Computed values

a Ga vacancy near the interface of HfO2 on GaAs(110), 1.1 Å into the GaAs from interface 2, the lower (110) face of GaAs against HfO2, at a site bonded to 3 As + 1 O / DFT-HSE06 (remark: one site in one model; a metastable level; includes a wider rearrangement of the stack; not converged with the cell's size; this method missed its lab check) / vertical charge transition level above the GaAs VBM (charge -2 → -3): 0.66 eV / reorganization energy in the final charge state, q = -2 → -3: 0.33 eV / vertical charge transition level above the GaAs VBM (charge -3 → -2): 0.09 eV / reorganization energy in the final charge state, q = -3 → -2: 0.24 eV / ΔQ = (Σ m_i ΔR_i²)^½ between charge states -2 and -3: 3.7 amu^½ Å